Relaxed structures from a DFT study of interstitial Cu at the Ga core of the Lomer edge dislocation in GaP (F-43m)

They can include metastable forms and reference structures, such as a clean host or a free molecule. Learned potentials proposed many of the starting structures, and made any amorphous part.

The defect in the dipole's cell (CuGa280P280, charge +2, net moment 0.8 μB), relaxed in r2SCAN:
561
Lattice="19.1433 -19.3605 -1.9294 19.1434 19.3605 1.9258 0 0 15.4207" pbc="T T T"
Ga 8.98 -1.094 -0.058
Ga 19.148 -17.301 -0.001
P 17.35 -15.862 -0.003
P 21.161 -15.917 -0.001
Ga 19.649 -11.768 -0.002
Ga 23.481 -11.803 0.005
Ga 15.903 -11.663 -0.004
Ga 12.141 -11.497 -0.004
P 25.479 -10.455 0.009
P 21.586 -10.387 0
P 17.814 -10.329 -0.004
P 10.203 -10.241 -0.004
P 14.071 -10.249 -0.006
Ga 8.289 -6.403 -0.004
Ga 12.124 -6.409 -0.008
Ga 15.886 -6.31 -0.006
Ga 19.613 -6.232 -0.004
Ga 23.462 -6.216 0
Ga 27.383 -6.135 0.001
Ga 31.317 -6.134 0
P 10.208 -5.151 -0.007
P 6.46 -5.002 -0.004
P 13.963 -5.022 -0.008
P 17.677 -4.85 -0.005
P 21.483 -4.833 -0.002
P 25.363 -4.776 -0.001
P 33.337 -4.776 -0.001
P 29.35 -4.663 0
Ga 11.483 -1.223 -0.034
Ga 15.22 -0.877 -0.011
Ga 5.269 -0.794 0.009
Ga 1.434 -0.716 0.002
Ga 18.99 -0.727 -0.003
Ga 22.854 -0.674 -0.002
Ga 35.848 -0.671 -0.002
Ga 26.792 -0.577 -0.002
Ga 31.908 -0.576 -0.002
P 18.769 -18.645 1.926
Ga 21.385 -14.551 1.927
Ga 17.573 -14.504 1.925
P 23.396 -13.204 1.929
P 19.533 -13.136 1.925
P 15.828 -12.986 1.923
Ga 10.203 -8.953 1.923
Ga 14.069 -8.959 1.922
Ga 17.827 -8.993 1.924
Ga 21.602 -9.001 1.928
Ga 25.484 -9.027 1.935
P 8.269 -7.689 1.924
P 12.138 -7.692 1.921
P 15.948 -7.619 1.922
P 19.696 -7.593 1.926
P 23.533 -7.616 1.93
P 27.418 -7.572 1.93
Ga 10.199 -3.866 1.912
Ga 6.589 -3.673 1.907
Ga 13.841 -3.702 1.906
Ga 17.502 -3.504 1.927
Ga 21.308 -3.46 1.926
Ga 25.236 -3.379 1.927
Ga 33.466 -3.378 1.927
Ga 29.351 -3.23 1.928
P 8.476 -2.371 1.879
P 11.954 -2.404 1.923
P 15.529 -2.15 1.942
P 4.896 -2.125 1.935
P 19.306 -2.07 1.927
P 23.159 -2.035 1.927
P 35.541 -2.034 1.926
P 27.159 -1.929 1.926
P 31.542 -1.929 1.926
Ga 7.813 1.831 1.939
Ga 3.856 2.012 1.931
Ga 16.55 2.013 1.93
Ga 20.404 2.061 1.925
Ga 24.182 2.122 1.925
Ga 34.514 2.121 1.924
Ga 27.699 2.58 1.924
Ga 30.996 2.58 1.924
P 10.188 2.972 1.944
P 5.959 3.333 1.934
P 14.443 3.337 1.935
P 18.386 3.445 1.925
P 22.201 3.5 1.925
P 25.758 3.781 1.924
P 32.936 3.78 1.923
P 29.347 4.128 1.923
Ga 8.249 7.425 1.948
Ga 12.134 7.401 1.928
Ga 16.064 7.561 1.931
Ga 19.904 7.598 1.927
Ga 23.648 7.701 1.925
Ga 27.409 7.864 1.923
P 10.2 8.871 1.933
P 14.056 8.891 1.928
P 17.964 8.975 1.928
P 21.739 9.037 1.926
P 25.48 9.114 1.924
Ga 16.096 13.147 1.928
Ga 19.952 13.141 1.927
Ga 23.68 13.068 1.925
P 18.076 14.532 1.927
P 21.887 14.526 1.927
Ga 12.566 1.875 1.958
P 14.071 -10.25 3.849
Ga 8.289 -6.396 3.85
Ga 12.119 -6.399 3.845
Ga 15.873 -6.298 3.844
P 10.203 -5.14 3.84
P 6.466 -4.989 3.837
P 13.95 -5.005 3.838
Ga 8.988 -1.169 3.843
P 31.278 6.582 3.849
Ga 19.155 -17.3 3.854
P 17.354 -15.863 3.852
P 21.17 -15.919 3.853
Ga 19.653 -11.77 3.852
Ga 23.491 -11.809 3.857
Ga 15.904 -11.663 3.851
Ga 12.141 -11.498 3.851
P 25.492 -10.467 3.86
P 21.592 -10.392 3.853
P 17.816 -10.331 3.85
P 10.203 -10.241 3.851
Ga 19.608 -6.228 3.853
Ga 23.46 -6.214 3.857
Ga 27.384 -6.136 3.858
Ga 31.317 -6.136 3.857
P 17.672 -4.847 3.854
P 21.48 -4.831 3.855
P 25.363 -4.777 3.856
P 33.337 -4.776 3.855
P 29.35 -4.663 3.856
Ga 11.41 -1.159 3.858
Ga 5.298 -0.787 3.861
Ga 15.111 -0.782 3.851
Ga 1.446 -0.715 3.857
Ga 18.967 -0.716 3.852
Ga 22.845 -0.671 3.853
Ga 35.853 -0.671 3.853
Ga 26.789 -0.576 3.853
Ga 31.91 -0.576 3.853
P 7.401 0.514 3.864
P 13 0.521 3.854
P 3.496 0.668 3.858
P 16.913 0.669 3.853
P 20.784 0.716 3.852
P 24.664 0.79 3.853
P 34.033 0.789 3.852
P 28.228 1.3 3.851
P 30.467 1.299 3.852
Ga 10.201 4.449 3.88
Ga 6.14 4.716 3.864
Ga 14.266 4.725 3.866
Ga 18.168 4.814 3.854
Ga 21.979 4.86 3.853
Ga 25.658 5.101 3.852
Ga 33.036 5.099 3.85
Ga 29.347 5.373 3.851
P 8.24 5.961 3.865
P 12.163 5.96 3.862
P 16.156 6.161 3.856
P 20.02 6.229 3.853
P 23.723 6.377 3.852
P 27.416 6.583 3.851
Ga 10.206 10.318 3.861
Ga 14.066 10.327 3.857
Ga 17.954 10.364 3.856
Ga 21.731 10.377 3.854
Ga 25.484 10.405 3.852
P 16.018 11.741 3.856
P 12.136 11.788 3.858
P 19.861 11.774 3.855
P 23.61 11.753 3.852
Ga 18.254 15.905 3.856
Ga 22.073 15.877 3.857
P 20.254 17.295 3.856
P 18.77 -18.645 5.781
Ga 21.388 -14.552 5.781
Ga 17.575 -14.504 5.779
P 23.4 -13.207 5.783
P 19.535 -13.137 5.779
P 15.829 -12.986 5.778
Ga 14.066 -8.956 5.774
Ga 17.823 -8.99 5.775
Ga 21.604 -9.003 5.779
Ga 25.489 -9.036 5.787
Ga 10.203 -8.949 5.777
P 8.27 -7.684 5.777
P 12.136 -7.688 5.772
P 15.943 -7.613 5.771
P 19.697 -7.596 5.776
P 23.537 -7.621 5.783
P 27.42 -7.575 5.786
Ga 10.209 -3.871 5.775
Ga 6.568 -3.699 5.779
Ga 13.846 -3.703 5.77
Ga 17.485 -3.484 5.774
Ga 21.302 -3.456 5.78
Ga 25.234 -3.377 5.782
Ga 33.467 -3.377 5.782
Ga 29.351 -3.23 5.782
P 8.453 -2.418 5.767
P 11.964 -2.419 5.77
P 4.9 -2.124 5.785
P 15.511 -2.127 5.77
P 19.3 -2.065 5.778
P 23.156 -2.033 5.78
P 35.543 -2.033 5.781
P 27.157 -1.928 5.781
P 31.542 -1.928 5.781
Ga 7.847 1.833 5.791
Ga 12.554 1.842 5.784
Ga 3.87 2.014 5.786
Ga 16.54 2.019 5.78
Ga 20.399 2.062 5.78
Ga 24.18 2.123 5.78
Ga 34.517 2.122 5.779
Ga 27.699 2.58 5.779
Ga 30.997 2.58 5.779
P 10.203 2.974 5.8
P 5.978 3.326 5.787
P 14.43 3.329 5.784
P 18.383 3.446 5.78
P 22.199 3.5 5.78
P 25.758 3.78 5.779
P 32.938 3.779 5.778
P 29.348 4.128 5.778
Ga 8.267 7.407 5.795
Ga 12.143 7.41 5.791
Ga 16.066 7.558 5.784
Ga 19.904 7.597 5.781
Ga 23.649 7.701 5.78
Ga 27.409 7.864 5.778
P 10.205 8.87 5.79
P 14.062 8.895 5.786
P 17.964 8.974 5.783
P 21.739 9.037 5.781
P 25.48 9.114 5.779
Ga 16.096 13.145 5.784
Ga 19.953 13.141 5.783
Ga 23.688 13.076 5.774
P 18.075 14.531 5.783
P 21.888 14.525 5.783
Ga 19.152 -17.301 7.709
P 17.352 -15.863 7.707
P 21.167 -15.919 7.708
Ga 19.65 -11.768 7.704
Ga 23.486 -11.806 7.707
Ga 15.903 -11.662 7.704
Ga 12.141 -11.496 7.705
P 25.492 -10.471 7.716
P 21.589 -10.39 7.705
P 17.814 -10.329 7.701
P 10.203 -10.239 7.704
P 14.071 -10.248 7.701
Ga 8.29 -6.398 7.707
Ga 12.121 -6.402 7.701
Ga 15.878 -6.303 7.7
Ga 19.61 -6.23 7.701
Ga 23.461 -6.216 7.708
Ga 27.383 -6.136 7.711
Ga 31.317 -6.135 7.712
P 10.206 -5.145 7.704
P 6.459 -5.002 7.71
P 13.956 -5.014 7.697
P 17.675 -4.85 7.693
P 21.482 -4.833 7.705
P 25.363 -4.777 7.709
P 33.337 -4.776 7.71
P 29.35 -4.663 7.71
Ga 8.993 -1.184 7.703
Ga 11.423 -1.186 7.704
Ga 5.3 -0.789 7.713
Ga 15.114 -0.789 7.693
Ga 1.447 -0.714 7.711
Ga 18.968 -0.716 7.705
Ga 22.846 -0.671 7.708
Ga 35.854 -0.67 7.708
Ga 26.789 -0.575 7.708
Ga 31.91 -0.575 7.708
P 7.408 0.506 7.711
P 13.003 0.508 7.697
P 3.499 0.667 7.711
P 16.914 0.667 7.703
P 20.785 0.716 7.706
P 24.665 0.79 7.708
P 34.034 0.79 7.706
P 28.229 1.3 7.706
P 30.468 1.3 7.707
Ga 10.208 4.443 7.729
Ga 6.144 4.711 7.715
Ga 14.269 4.72 7.707
Ga 18.17 4.815 7.707
Ga 21.98 4.86 7.707
Ga 25.659 5.101 7.706
Ga 33.036 5.1 7.705
Ga 29.347 5.374 7.706
P 8.246 5.954 7.723
P 12.166 5.956 7.719
P 16.157 6.159 7.71
P 20.022 6.23 7.708
P 23.724 6.378 7.707
P 27.417 6.583 7.706
P 31.278 6.582 7.704
Ga 10.206 10.313 7.719
Ga 14.065 10.325 7.716
Ga 17.956 10.365 7.709
Ga 21.735 10.381 7.706
Ga 25.486 10.409 7.706
P 16.019 11.74 7.713
P 12.136 11.786 7.715
P 19.862 11.775 7.709
P 23.614 11.759 7.703
Ga 18.255 15.906 7.71
Ga 22.073 15.879 7.711
P 20.256 17.297 7.71
P 18.763 -18.646 9.635
Ga 21.376 -14.551 9.634
Ga 17.569 -14.503 9.634
P 23.385 -13.199 9.633
P 19.527 -13.133 9.632
P 15.826 -12.984 9.632
Ga 10.203 -8.952 9.632
Ga 14.069 -8.959 9.629
Ga 17.827 -8.994 9.63
Ga 21.603 -9.003 9.633
Ga 25.486 -9.033 9.639
P 8.27 -7.688 9.633
P 12.139 -7.693 9.627
P 15.948 -7.619 9.626
P 19.697 -7.595 9.629
P 23.535 -7.619 9.636
P 27.418 -7.574 9.639
Ga 10.211 -3.87 9.634
Ga 6.572 -3.692 9.64
Ga 13.85 -3.709 9.625
Ga 17.506 -3.504 9.619
Ga 21.31 -3.46 9.633
Ga 25.237 -3.378 9.636
Ga 33.467 -3.377 9.636
Ga 29.352 -3.229 9.637
P 8.459 -2.41 9.641
P 11.969 -2.42 9.637
P 15.539 -2.157 9.597
P 4.897 -2.125 9.639
P 19.311 -2.071 9.629
P 23.162 -2.035 9.634
P 35.542 -2.033 9.635
P 27.16 -1.929 9.635
P 31.542 -1.929 9.636
Ga 7.83 1.817 9.645
Ga 12.582 1.841 9.612
Ga 3.864 2.011 9.64
Ga 16.557 2.012 9.629
Ga 20.407 2.06 9.634
Ga 24.184 2.122 9.635
Ga 34.516 2.122 9.634
Ga 27.7 2.58 9.634
Ga 30.998 2.58 9.634
P 5.972 3.324 9.64
P 14.447 3.327 9.63
P 18.391 3.445 9.634
P 22.203 3.5 9.635
P 25.76 3.781 9.634
P 32.938 3.78 9.633
P 29.349 4.128 9.634
Ga 16.069 7.562 9.633
Ga 19.907 7.601 9.634
Ga 23.65 7.703 9.634
Ga 27.409 7.865 9.632
P 10.204 8.863 9.649
P 14.058 8.887 9.646
P 17.967 8.977 9.636
P 21.742 9.041 9.634
P 25.481 9.116 9.633
Ga 16.096 13.146 9.639
Ga 19.952 13.141 9.637
Ga 23.681 13.068 9.636
P 18.076 14.532 9.638
P 21.887 14.525 9.637
P 10.209 2.945 9.65
Ga 8.267 7.397 9.654
Ga 12.137 7.392 9.653
P 13.963 -5.024 11.548
Ga 15.188 -0.842 11.517
P 13.101 0.439 11.482
Ga 14.281 4.732 11.536
Ga 19.132 -17.301 11.564
P 17.338 -15.86 11.562
P 21.13 -15.912 11.563
Ga 19.649 -11.769 11.561
Ga 23.484 -11.807 11.564
Ga 15.903 -11.663 11.56
Ga 12.141 -11.497 11.561
P 25.485 -10.465 11.567
P 21.588 -10.389 11.562
P 17.815 -10.33 11.559
P 10.203 -10.24 11.56
P 14.072 -10.249 11.558
Ga 8.288 -6.401 11.562
Ga 12.124 -6.409 11.555
Ga 15.886 -6.31 11.554
Ga 19.614 -6.233 11.558
Ga 23.463 -6.216 11.563
Ga 27.384 -6.135 11.566
Ga 31.317 -6.134 11.566
P 10.207 -5.152 11.558
P 6.461 -4.999 11.569
P 17.679 -4.853 11.55
P 21.484 -4.833 11.561
P 25.364 -4.777 11.564
P 33.337 -4.776 11.564
P 29.35 -4.663 11.565
Ga 8.994 -1.15 11.565
Ga 11.428 -1.173 11.566
Ga 5.29 -0.788 11.565
Ga 1.44 -0.716 11.565
Ga 18.993 -0.726 11.557
Ga 22.857 -0.674 11.562
Ga 35.851 -0.671 11.562
Ga 26.793 -0.576 11.563
Ga 31.909 -0.576 11.563
P 7.379 0.514 11.576
P 3.485 0.664 11.565
P 16.948 0.657 11.551
P 20.802 0.713 11.56
P 24.672 0.789 11.562
P 34.03 0.789 11.561
P 28.23 1.3 11.561
P 30.469 1.3 11.562
Ga 10.181 4.385 11.585
Ga 6.12 4.715 11.565
Ga 18.179 4.815 11.557
Ga 21.985 4.86 11.562
Ga 25.661 5.102 11.561
Ga 33.034 5.101 11.56
Ga 29.348 5.375 11.561
P 8.237 5.938 11.586
P 12.153 5.924 11.589
P 16.166 6.167 11.56
P 20.027 6.233 11.561
P 23.726 6.38 11.561
P 27.417 6.585 11.56
P 31.278 6.584 11.559
Ga 10.205 10.315 11.572
Ga 14.066 10.326 11.569
Ga 17.954 10.364 11.565
Ga 21.732 10.377 11.564
Ga 25.484 10.406 11.562
P 16.019 11.741 11.567
P 12.136 11.786 11.569
P 19.861 11.774 11.565
P 23.611 11.754 11.564
Ga 18.254 15.906 11.565
Ga 22.072 15.879 11.565
P 20.254 17.296 11.564
Ga 13.076 1.672 13.433
P 18.759 -18.646 13.492
Ga 21.371 -14.55 13.493
Ga 17.567 -14.503 13.49
P 23.376 -13.194 13.497
P 19.524 -13.132 13.491
P 15.825 -12.984 13.489
Ga 10.204 -8.953 13.488
Ga 14.071 -8.96 13.486
Ga 17.828 -8.994 13.487
Ga 21.603 -9.003 13.49
Ga 25.485 -9.031 13.495
P 8.27 -7.69 13.489
P 12.14 -7.693 13.485
P 15.949 -7.619 13.485
P 19.697 -7.594 13.488
P 23.534 -7.619 13.492
P 27.418 -7.573 13.494
Ga 10.21 -3.88 13.486
Ga 6.577 -3.687 13.496
Ga 13.864 -3.733 13.479
Ga 17.513 -3.511 13.481
Ga 21.313 -3.462 13.49
Ga 25.238 -3.379 13.492
Ga 33.467 -3.377 13.492
Ga 29.352 -3.23 13.492
P 8.47 -2.405 13.483
P 11.984 -2.443 13.469
P 15.54 -2.164 13.461
P 4.898 -2.123 13.494
P 19.312 -2.072 13.488
P 23.163 -2.035 13.49
P 35.541 -2.033 13.49
P 27.16 -1.929 13.491
P 31.542 -1.929 13.491
Ga 7.69 1.872 13.503
Ga 3.811 2.014 13.494
Ga 16.643 2.003 13.481
Ga 20.435 2.057 13.489
Ga 24.194 2.121 13.49
Ga 34.508 2.121 13.489
Ga 27.703 2.58 13.489
Ga 30.996 2.58 13.489
P 5.866 3.354 13.496
P 14.586 3.39 13.487
P 18.44 3.456 13.49
P 22.22 3.503 13.491
P 25.765 3.783 13.489
P 32.933 3.781 13.488
P 29.349 4.13 13.489
Ga 8.258 7.409 13.502
Ga 12.137 7.399 13.501
Ga 16.063 7.56 13.493
Ga 19.904 7.597 13.491
Ga 23.649 7.701 13.49
Ga 27.409 7.864 13.489
P 10.202 8.866 13.499
P 14.057 8.89 13.496
P 17.963 8.973 13.493
P 21.739 9.037 13.491
P 25.48 9.114 13.489
Ga 16.096 13.147 13.494
Ga 19.952 13.141 13.493
Ga 23.682 13.07 13.493
P 18.076 14.532 13.493
P 21.887 14.525 13.492
P 9.923 2.941 13.59
Cu 10.932 1.124 14.506
P 7.337 0.529 15.424
P 3.473 0.668 15.423
P 16.938 0.665 15.42
P 20.798 0.714 15.419
P 24.67 0.789 15.419
P 34.028 0.789 15.417
P 28.229 1.3 15.417
P 30.468 1.3 15.417
Ga 6.108 4.722 15.431
Ga 14.263 4.731 15.445
Ga 18.173 4.815 15.422
Ga 21.982 4.86 15.419
Ga 25.659 5.101 15.417
Ga 33.033 5.1 15.416
Ga 29.347 5.374 15.416
P 12.138 5.937 15.42
P 8.2 5.986 15.445
P 16.156 6.163 15.423
P 20.022 6.231 15.42
P 23.724 6.379 15.418
P 27.416 6.584 15.416
P 31.277 6.584 15.415
Ga 10.204 10.317 15.425
Ga 14.066 10.327 15.423
Ga 17.953 10.363 15.421
Ga 21.73 10.376 15.419
Ga 25.483 10.405 15.418
P 16.018 11.742 15.421
P 12.135 11.787 15.423
P 19.86 11.774 15.42
P 23.609 11.753 15.419
Ga 18.254 15.906 15.42
Ga 22.073 15.879 15.42
P 20.254 17.296 15.42
P 13.1 0.499 15.466
Ga 10.117 4.462 15.461
